DFT results

formula	system	theory	remark	result
CHNH₂(a) → CNH₂(a) + H(a) on the Ru(0001) facet	-	optB88-vdW//rev-vdW-DF2	not checked against measurements	reaction energy (each species adsorbed separately) -0.52 eV
reaction Mo((CH3)3CN)(N(CH3)2)2* → Mo(N(CH3)2)2* + (CH3)3CN* on Mo(321)	-	r²SCAN+rVV10//rev-vdW-DF2	this method puts whole depositions too far uphill	reaction energy (each species adsorbed separately) -0.85 eV
amorphous SiO₂ surface bearing 4.1 OH groups per nm²	reaction [C6H4N3]* + Hf(NMe2)4 → NMe2* + [C6H4N3]Hf(NMe2)3 (Hf(NMe2)4 = tetrakis(dimethylamido)hafnium) at a full inhibitor layer of benzotriazole (bound by benzotriazole + OH* → C6H4N3* + H2O; 2.1 per nm²), 1.45 nm² cell	ωB97M-V//r²SCAN+rVV10	not checked against measurements; one patch of a glass that a learned potential made; the slab has a lower form	reaction energy (from the separated reactants to the adsorbed products) -1.91 eV; reaction energy (from the separated reactants to the separated products) -0.53 eV